Computed values

rutile TiO2 with 2 Al for Ti and 1 O vacancy in 16 formula units (lowest arrangement found, (101) film at +2% biaxial strain, space group P1, the ideal rutile cell's axes) was studied in PBEsol on r²SCAN+rVV10 geometries (remark: this method missed its lab check; the rutile cell can't hold a distortion that may lower it; for one orientation of the dopants), where its optical relative permittivity parallel to a equals 6.01, its optical dielectric constant along the b axis equals 6.05 and its high-frequency dielectric constant along c equals 7.52.
(Y, P) co-doped rutile TiO$_2$ with 1 Y and 1 P on Ti sites in 8 formula units (lowest arrangement found, stress-free, space group P1, the ideal rutile cell's axes a ≤ b) was studied in DFT (PBEsol) (remark: the same calculation in PBEsol on the r2SCAN+rVV10 structure missed its lab check), where its optical relative permittivity parallel to a equals 5.47, its optical dielectric constant along the b axis equals 5.72 and its high-frequency dielectric constant along c equals 6.40.
Within DFT-LDA, an anatase cell of 8 TiO$_2$ units with 2 of its titanium atoms replaced by silicon (one quasi-random cell, stress-free, space group C2/m, the ideal anatase cell's axes a ≤ b) (remark: the same calculation in PBEsol on the r2SCAN+rVV10 structure missed its lab check) is found to have an optical relative permittivity parallel to a of 5.92, an optical dielectric constant along the b axis of 5.98 and a high-frequency dielectric constant along c of 5.73.
anatase TiO2 with 1 Mg for Ti and 2 Sb for Ti in 8 formula units (lowest arrangement found, stress-free, space group P2, the ideal anatase cell's axes a ≤ b) was studied in PBEsol on r²SCAN+rVV10 geometries (remark: this method missed its lab check), where its optical relative permittivity parallel to a equals 5.37, its optical dielectric constant along the b axis equals 5.37 and its high-frequency dielectric constant along c equals 5.15.
Within PBEsol on r²SCAN+rVV10 geometries, perovskite-structured CaHfO$_3$ ((111) film at -2% biaxial strain, space group P21/c, pseudocubic axes a ≤ b ≤ c) (remark: this method missed its lab check) is found to have an optical relative permittivity parallel to a of 4.39, an optical dielectric constant along the b axis of 4.48 and a high-frequency dielectric constant along c of 4.48.
perovskite SrTiO3 with 1 Hf for Ti in 4 formula units ((001) film at -1% biaxial strain, space group P1, pseudocubic axes a ≤ b) was studied in DFT-LDA (remark: the same calculation in PBEsol on the r2SCAN+rVV10 structure missed its lab check; functionals give different space groups; for one orientation of the dopants), where its optical relative permittivity parallel to a equals 5.72, its optical dielectric constant along the b axis equals 5.72 and its high-frequency dielectric constant along c equals 5.57.
rutile-type TiO$_2$ ((110) film strained 25% of the way to the lattice of MoO2, space group Imma, the ideal rutile cell's axes a ≤ b) was studied in PBEsol on r²SCAN+rVV10 geometries (remark: this method missed its lab check), where its optical relative permittivity parallel to a equals 7.12, its optical dielectric constant along the b axis equals 7.12 and its high-frequency dielectric constant along c equals 8.74.
Al-substituted rutile TiO$_2$ (8-f.u. supercell, 2 Al_Ti, 1 oxygen vacancy) (lowest arrangement found, (110) film at -2% biaxial strain, space group Cm, the ideal rutile cell's axes a ≤ b) was studied in DFT (PBEsol) (remark: the same calculation in PBEsol on the r2SCAN+rVV10 structure missed its lab check), where its optical relative permittivity parallel to a equals 5.34, its optical dielectric constant along the b axis equals 5.34 and its high-frequency dielectric constant along c equals 6.26.
RP-phase Sr$_3$Ti$_2$O$_7$ ((001) film at +3% biaxial strain, space group Cmc21, the ideal Ruddlesden-Popper cell's axes a ≤ b) was studied in DFT-LDA (remark: the same calculation in PBEsol on the r2SCAN+rVV10 structure missed its lab check), where its optical relative permittivity parallel to a equals 5.18, its optical dielectric constant along the b axis equals 5.18 and its high-frequency dielectric constant along c equals 5.19.
rutile-type TiO$_2$ with 1 Ge substituted for Ti per 8 formula units ((110) film at -2% biaxial strain, space group C2/m, the ideal rutile cell's axes a ≤ b) was studied in PBEsol on r²SCAN+rVV10 geometries (remark: this method missed its lab check; for one orientation of the dopants), where its optical relative permittivity parallel to a equals 6.55, its optical dielectric constant along the b axis equals 6.55 and its high-frequency dielectric constant along c equals 7.83.
Within DFT (PBEsol), TiO$_2$ in the anatase structure ((112) film at -1% biaxial strain, space group C2/c, the ideal anatase cell's axes a ≤ b) (remark: the same calculation in PBEsol on the r2SCAN+rVV10 structure missed its lab check) is found to have an optical relative permittivity parallel to a of 6.87, an optical dielectric constant along the b axis of 6.87 and a high-frequency dielectric constant along c of 6.26.
Within DFT-LDA, rutile TiO2 with 1 Zr for Ti in 8 formula units ((110) film clamped to the lattice of IrO2, space group P1, the ideal rutile cell's axes a ≤ b) (remark: the same calculation in PBEsol on the r2SCAN+rVV10 structure missed its lab check; for one orientation of the dopants) is found to have an optical relative permittivity parallel to a of 7.29, an optical dielectric constant along the b axis of 7.30 and a high-frequency dielectric constant along c of 7.88.
(Y, Ta) co-doped rutile TiO$_2$ with 1 Y and 1 Ta on Ti sites in 8 formula units (lowest arrangement found, stress-free, space group Cm, the ideal rutile cell's axes a ≤ b) was studied in DFT-LDA (remark: the same calculation in PBEsol on the r2SCAN+rVV10 structure missed its lab check), where its optical relative permittivity parallel to a equals 6.35, its optical dielectric constant along the b axis equals 6.35 and its high-frequency dielectric constant along c equals 7.36.
Al-substituted rutile TiO$_2$ (8-f.u. supercell, 2 Al_Ti, 1 oxygen vacancy) (lowest arrangement found, (101) film strained 50% of the way to the lattice of SnO2, space group P1, the ideal rutile cell's axes) was studied in PBEsol on r²SCAN+rVV10 geometries (remark: this method missed its lab check), where its optical relative permittivity parallel to a equals 5.34, its optical dielectric constant along the b axis equals 5.37 and its high-frequency dielectric constant along c equals 6.44.
Within DFT (PBEsol), a (111)-oriented rock-salt SrO/BaO superlattice (2 and 1 cation planes in turn, stress-free, space group P-3m1, pseudocubic axes a ≤ b ≤ c) (remark: the same calculation in PBEsol on the r2SCAN+rVV10 structure missed its lab check) is found to have an optical relative permittivity parallel to a of 4.05, an optical dielectric constant along the b axis of 4.05 and a high-frequency dielectric constant along c of 4.05.
perovskite-structured BaZrO$_3$ ((001) film at +2% biaxial strain, space group Fmmm, pseudocubic axes a ≤ b) was studied in DFT (PBEsol) (remark: the same calculation in PBEsol on the r2SCAN+rVV10 structure missed its lab check; its symmetry isn't settled), where its optical relative permittivity parallel to a equals 4.96, its optical dielectric constant along the b axis equals 4.92 and its high-frequency dielectric constant along c equals 4.95.
Within DFT-LDA, (Ta + N)-doped rutile TiO$_2$ (8-f.u. cell, 2 Ti replaced with Ta, 2 O replaced with N) (lowest arrangement found, stress-free, space group P1, the ideal rutile cell's axes a ≤ b) (remark: the same calculation in PBEsol on the r2SCAN+rVV10 structure missed its lab check) is found to have an optical relative permittivity parallel to a of 7.67, an optical dielectric constant along the b axis of 7.65 and a high-frequency dielectric constant along c of 9.07.
Within PBEsol on r²SCAN+rVV10 geometries, SrTiO$_3$ (perovskite, 4 f.u. cell, 1 Ce in place of Ti) (stress-free, space group P1, pseudocubic axes a ≤ b ≤ c) (remark: this method missed its lab check) is found to have an optical relative permittivity parallel to a of 5.63, an optical dielectric constant along the b axis of 5.62 and a high-frequency dielectric constant along c of 5.30.
Within PBEsol on r²SCAN+rVV10 geometries, a rutile TiO$_2$/ZrO$_2$ (100) superlattice (5 and 1 cation planes in turn, stress-free, space group P2, the ideal rutile cell's axes) (remark: this method missed its lab check; the rutile cell can't hold a distortion that may lower it) is found to have an optical relative permittivity parallel to a of 6.93, an optical dielectric constant along the b axis of 6.99 and a high-frequency dielectric constant along c of 8.01.
a (110) superlattice of perovskite SrTiO3 and BaTiO3 (2 and 2 cation planes in turn, stress-free, space group Pc, pseudocubic axes a ≤ b) was studied in PBEsol on r²SCAN+rVV10 geometries (remark: this method missed its lab check), where its optical relative permittivity parallel to a equals 6.07, its optical dielectric constant along the b axis equals 6.07 and its high-frequency dielectric constant along c equals 6.18.
Within DFT-LDA, rutile-type TiO$_2$ with 1 Si substituted for Ti per 8 formula units ((110) film at 0% biaxial strain, space group C2/m, the ideal rutile cell's axes a ≤ b) (remark: the same calculation in PBEsol on the r2SCAN+rVV10 structure missed its lab check; for one orientation of the dopants) is found to have an optical relative permittivity parallel to a of 6.79, an optical dielectric constant along the b axis of 6.79 and a high-frequency dielectric constant along c of 8.08.
anatase TiO$_2$:Bi (2 Bi replacing Ti, 1 O vacancy, 16-formula-unit cell) (lowest arrangement found, stress-free, space group P-1, the ideal anatase cell's axes a ≤ b) was studied in PBEsol on r²SCAN+rVV10 geometries (remark: this method missed its lab check; the anatase cell is partly reconstructed), where its optical relative permittivity parallel to a equals 6.35, its optical dielectric constant along the b axis equals 6.61 and its high-frequency dielectric constant along c equals 6.09.
Within PBEsol on r²SCAN+rVV10 geometries, perovskite-structured LaErO$_3$ (stress-free, space group Pnma, pseudocubic axes a ≤ b ≤ c) (remark: this method missed its lab check) is found to have an optical relative permittivity parallel to a of 4.74, an optical dielectric constant along the b axis of 4.74 and a high-frequency dielectric constant along c of 4.51.
Within DFT (PBEsol), perovskite PbZrO3 (stress-free, space group R3c, pseudocubic axes a ≤ b ≤ c) (remark: the same calculation in PBEsol on the r2SCAN+rVV10 structure missed its lab check) is found to have an optical relative permittivity parallel to a of 6.25, an optical dielectric constant along the b axis of 6.26 and a high-frequency dielectric constant along c of 6.26.
Ruddlesden-Popper Sr2TiO4 ((001) film at 0% biaxial strain, space group I4/mmm, the ideal Ruddlesden-Popper cell's axes a ≤ b) was studied in DFT (PBEsol) (remark: the same calculation in PBEsol on the r2SCAN+rVV10 structure missed its lab check), where its optical relative permittivity parallel to a equals 5.13, its optical dielectric constant along the b axis equals 5.13 and its high-frequency dielectric constant along c equals 4.83.
Within DFT-LDA, perovskite SrTiO3 with 6 Zr for Ti in 8 formula units (one quasi-random cell, stress-free, space group P21, pseudocubic axes a ≤ b ≤ c) (remark: the same calculation in PBEsol on the r2SCAN+rVV10 structure missed its lab check) is found to have an optical relative permittivity parallel to a of 4.96, an optical dielectric constant along the b axis of 4.98 and a high-frequency dielectric constant along c of 4.84.
Al-substituted rutile TiO$_2$ (8-f.u. supercell, 2 Al_Ti, 1 oxygen vacancy) (lowest arrangement found, (101) film clamped to the lattice of MoO2, space group P1, the ideal rutile cell's axes) was studied in PBEsol on r²SCAN+rVV10 geometries (remark: this method missed its lab check), where its optical relative permittivity parallel to a equals 4.99, its optical dielectric constant along the b axis equals 5.21 and its high-frequency dielectric constant along c equals 6.31.
Within DFT (PBEsol), perovskite SrTiO$_3$:Zn,La (1 Zn_Ti + 2 La_Sr per 4 f.u.) (lowest arrangement found, stress-free, space group P1, pseudocubic axes a ≤ b ≤ c) (remark: the same calculation in PBEsol on the r2SCAN+rVV10 structure missed its lab check) is found to have an optical relative permittivity parallel to a of 5.84, an optical dielectric constant along the b axis of 5.71 and a high-frequency dielectric constant along c of 5.70.
Within DFT-LDA, perovskite CaTiO3 with 2 La for Ca and 2 Al for Ti in 8 formula units (one quasi-random cell, stress-free, space group P1, pseudocubic axes a ≤ b ≤ c) (remark: the same calculation in PBEsol on the r2SCAN+rVV10 structure missed its lab check) is found to have an optical relative permittivity parallel to a of 5.66, an optical dielectric constant along the b axis of 5.66 and a high-frequency dielectric constant along c of 5.78.
perovskite SrTiO3 with 1 Ba for Sr in 4 formula units ((001) film at -2% biaxial strain, space group Cmm2, pseudocubic axes a ≤ b) was studied in DFT-LDA (remark: the same calculation in PBEsol on the r2SCAN+rVV10 structure missed its lab check; for one orientation of the dopants), where its optical relative permittivity parallel to a equals 6.36, its optical dielectric constant along the b axis equals 6.31 and its high-frequency dielectric constant along c equals 5.81.
Within DFT (PBEsol), rutile-type TiO$_2$ with 4 Zr substituted for Ti per 8 formula units (one quasi-random cell, stress-free, space group P1, the ideal rutile cell's axes a ≤ b) (remark: the same calculation in PBEsol on the r2SCAN+rVV10 structure missed its lab check) is found to have an optical relative permittivity parallel to a of 5.84, an optical dielectric constant along the b axis of 5.83 and a high-frequency dielectric constant along c of 6.80.
(Mg, Ta) co-doped rutile TiO$_2$ with 1 Mg and 2 Ta on Ti sites in 8 formula units (lowest arrangement found, stress-free, space group Imm2, the ideal rutile cell's axes a ≤ b) was studied in PBEsol on r²SCAN+rVV10 geometries (remark: this method missed its lab check), where its optical relative permittivity parallel to a equals 6.35, its optical dielectric constant along the b axis equals 6.35 and its high-frequency dielectric constant along c equals 7.17.